DFT results

Q: What does r2SCAN with semicore states give for an O atom (bonded to 1 In and 2 Ga at 1.83 to 2.05 Å) in indium gallium oxide (amorphous, 1 In per 1 Ga) (defect-free, quenched sample 8) (remark: such values missed their lab check; a learned potential made the glass)?
A: The ¹⁷O NMR quadrupolar coupling parameter C_Q is 4.51 MHz.

Task: estimate the PBEsol result for magnesium at the coincidence boundary joining the (110) planes of molybdenum and body-centred cubic tantalum (one solute atom per 0.63 nm², matched at 9:8 surface cells, rotated by 19.5°, Ta strained by 1.1% and 1.1%) (remark: not checked against measurements; an idealized interface, with no sites tried inside the Ta; an atom of the conductor has entered the other material).
Answer: segregation energy at the preferred site with respect to the substitutional position in bulk Mo (negative = exothermic) 0.14 eV

Task: estimate the harmonic transition-state theory on optB88-vdW//rev-vdW-DF2 result for Mo(NH₃)(CO)₄* → Mo(NH₂)(CO)₄* + H* on the Mo/N-terminated β-Mo₂N(001) surface (remark: the same calculation in rev-vdW-DF2 missed its lab check on barriers; a ligand is bound by another atom than usual).
Answer: log10 of the backward rate constant in site⁻¹ s⁻¹ at 300 °C and unit coverages -1.3

Task: estimate the r2SCAN molecular dynamics result for the recoil ejection of HfBr from the surface of monoclinic HfO₂ (1̄11) slab, initially bare and then modified by exchanging O for 2 Br (0.8 per nm²) (kick along the outward normal to the group HfBr as a whole with ligands that it shared with its neighbours, which has 6 Hf-O and 1 Br-Hf bonds to the surface and whose Hf lies 2.67 Å below the highest atom, 1.31 nm² cell at 0 K, one trajectory after a recoil of 20.61 eV).
Answer: rise in potential energy 14.54 fs into the simulation 2.00 eV, rise in potential energy 29.54 fs into the simulation 4.22 eV, rise in potential energy 43.29 fs into the simulation 5.82 eV, rise in potential energy 60.76 fs into the simulation 7.75 eV, rise in potential energy 78.48 fs into the simulation 9.33 eV and rise in potential energy 99.48 fs into the simulation 10.68 eV

Task: estimate the LC-ωPBE-D3(BJ)/SMD//B3LYP-D4 result for HCl etching of the Sn-O bond of the Sn(OH)₃-OGa(OH)₂(H₂O) cluster (model of an In, Ga, Zn or Sn oxide, e.g. IGZO or ITO) in water (3 further explicit waters, etchant at 1 mol/L, its parts already together, a path on which the metal first binds the new group) (remark: this method missed its lab check; the metal has fewer neighbors than in many solids, so may react far more easily than its film; the metal may hold too few waters; ωB97M-V's barriers on metals are below measured ones; forms with a further bridge, which can be much lower, were left out).
Answer: log10(k_Eyring/s⁻¹) per bond at 25 °C with 1 mol/L pre-associated etchant 3.4

Task: estimate the HSE06 on r2SCAN geometries result for an O atom (bonded to 2 In and 1 Zn; 3.11 Å from the defect) at an O vacancy holding one H (charge -1; as H on metal; the missing O was bonded to 4 Zn; nearest metals Zn at 1.7 Å, Zn at 1.7 Å, Zn at 1.9 Å, Zn at 2.3 Å and Zn at 3.2 Å) in amorphous In-Zn oxide (In:Zn = 1:2) (remark: such values missed their lab check; a learned potential made the glass; it may ionize in a larger cell; metals trap two of the electrons, and in HSE06 such forms are almost never as stable as charge +1).
Answer: ¹⁷O NMR quadrupolar coupling parameter C_Q 5.48 MHz

Q: What does r2SCAN give for an O atom (bonded to 2 In, 1 Ga and 1 Zn; 3.39 Å from the defect) at interstitial H (charge +1; as a hydroxyl; nearest metals Ga at 2.4 Å, In at 2.5 Å, In at 2.8 Å, In at 2.9 Å and In at 3.0 Å) in amorphous In-Ga-Zn oxide (In:Ga:Zn = 3:2:1) (remark: not checked against measurements; a learned potential made the glass; without the cell's charged background, about 0.2 eV higher per unit of positive charge; with the core hole its sign may differ)?
A: The initial-state O 1s binding energy relative to the average for oxygen in the defect-free film is 0.57 eV and the O 1s BE shift (initial state only, same atom, defective minus pristine) is 0.44 eV.

Q: What does rev-vdW-DF2 give for the band of the C-C stretch of CH3 bonded to C (mixed with the rock of CH3 bonded to C; one mode per cell) at the reacting site before the step O-H* + O-Ru(EtCp)* → (O)2Ru* + EtCpH (earlier: Ru(EtCp)(dmpd) binds at O-H and loses dmpd as Hdmpd; dmpd = 2,4-dimethylpentadienyl) on a-SiO₂ (4.1 OH/nm²) (1.5 nm² cell) (remark: not checked against measurements; one small patch, and a learned potential made the glass)?
A: The IIR per cell (E ⊥ surface) is 0.4 km/mol.

Task: estimate the ωB97M-V/SMD//B3LYP-D4 result for the first transition state for Si–O bond cleavage in Si(OH)₂F-OSiH₃ (SiO₂ cluster model) by HF in water (4 further explicit waters, etchant at 1 mol/L, associative path; at this point: Si-F forms).
Answer: Si(central)–O(leaving) Wiberg index 0.72, intrinsic atomic orbital (IAO) charge on the Si center 1.97 e, q_IAO(leaving O) -1.02 e and Si-F Wiberg bond order (forming bond) 0.18

Q: What does rev-vdW-DF2 on r2SCAN+rVV10 geometries give for one Br atom on free-standing monolayer 1H-MoS2 with two S vacancies, one in each face and as close as they can be (remark: barely checked against measurements)?
A: The BE at the most stable site (vs. gas-phase atom, positive if bound) is 3.06 eV, the adsorption energy referenced to ½ Br₂, at the deepest site is -1.82 eV and the energy of the most stable site referenced to the pristine-sheet adatom is -2.23 eV.

Task: estimate the r2SCAN result for an H atom (neighbours Zn at 1.64 Å (which has 3 O), In at 2.02 Å (4 O); nearest O at 2.71 and 2.77 Å) at interstitial H (charge -1; as H on metal; nearest metals Zn at 1.6 Å, In at 2.0 Å, In at 3.3 Å, In at 3.3 Å and Zn at 3.4 Å) in amorphous In-Ga-Zn oxide (In:Ga:Zn = 5:1:6) (remark: such values missed their lab check, which had only other elements; a learned potential made the glass; usually not the lowest form at this charge).
Answer: ²H quadrupole coupling constant C_Q 0.045 MHz and ηQ 0.60

Task: estimate the TASK result for an O vacancy defect near the interface of an amorphous SiO₂ film with a β-Ga₂O₃(2̄01) substrate (1.0 Å into the β-Ga2O3 from interface 1, at a site bonded to 3 Ga) (remark: one site in one model; the same calculation in HSE06 missed its lab check).
Answer: U_eff = E(q+1) + E(q−1) − 2E(q) at q = +1 -0.20 eV

Task: estimate the rev-vdW-DF2 result for WF adsorbed on Si-terminated tetragonal WSi2(112) precovered with 14.5 F per nm² (1.24 nm² cell) (remark: the surface itself rearranges; the layer rearranges into a lower form than its reference; an adsorbed state may be short-lived; the layer has a lower arrangement that the search missed; may include a further rebuilding of the surface).
Answer: net adsorbate charge (Bader partitioning of the electron density) 0.10 e, adsorbate-induced work function change 0.03 eV and highest harmonic vibrational frequency of the adsorbate 680 cm⁻¹

Q: What does r2SCAN + T-matrix and Boltzmann transport give for the Feᵢ defect in diamond-cubic germanium in Fd3̄m, No. 227 (neutral, 2 unpaired electrons) (remark: this method missed its lab check; leaves out scattering by the defect's spin or reorientation; sensitive to a small gap between the defect's levels)?
A: The κL at 300 K with 1 × 10¹⁷ defects/cm³ is 60.3 W/m·K, the lattice component of the thermal conductivity at 300 K with 1 × 10¹⁸ defects per cm³ is 60.0 W/m·K, the κph (T = 300 K, n_def = 1 × 10¹⁹ cm⁻³) is 56.9 W/m·K, the κ_latt(300 K) at a defect concentration of 1×10²⁰ cm⁻³ is 42.4 W/m·K and the κph (T = 300 K, n_def = 1 × 10²¹ cm⁻³) is 21.0 W/m·K.

Task: estimate the r2SCAN+rVV10 result for the reaction AsH3(g) + CH3* → AsH2* + CH4(g) (exchange with a surface group; the molecule's H atom bonds to the surface group's C atom, and the rest of the molecule stays on the surface) at a surface In atom on otherwise bare InP(110) (a neighbouring P bears H, 1.47 nm² cell).
Answer: net charge of the reacting In atom from Bader analysis of the transition state 1.05 e, net charge of the reacting C atom from Bader analysis of the transition state -0.43 e, net charge of the reacting As atom from Bader analysis of the transition state 0.32 e and net charge of the reacting H atom from Bader analysis of the transition state 0.15 e

Task: estimate the B3LYP-D4/C-PCM result for the second transition state in the aqueous cleavage of the Si-Ge bond of SiH(GeH₃)(OH)-GeH₃ (a cluster model of SiGe) by HF₂⁻ with NH₄⁺ (3 further explicit waters, etchant at 1 mol/L, its parts already together, associative path; at this point: Si-Ge breaks).
Answer: Si–Ge(leaving group) distance 3.146 Å and magnitude of the imaginary wavenumber 74 cm⁻¹